{"formula": "NiNbO4", "sg": "C2/m", "xc": "MACE-MPA-0 (machine-learned potential)", "lowest zone-center optical phonon frequency (negative if imaginary) [cm⁻¹]": 94.84}
{"formula": "Rh4Ir5", "sg": "Immm", "xc": "HSE", "electronic density of states near the Fermi level (within about 0.2 eV) [states/eV per atom]": 0.797}
{"formula": "Sn5Si6Ge", "sg": "P1", "xc": "LDA", "remark": "doubtful: it includes the strain energy of another functional's geometry", "formation energy [eV per atom]": 0.2}
{"formula": "SnCdK2S4", "sg": "I-42m", "case": "(001) face, 16.8 Å slab", "xc": "SevenNet-l3i5 (machine-learned potential)", "γ_surf [J m-2]": 0.5}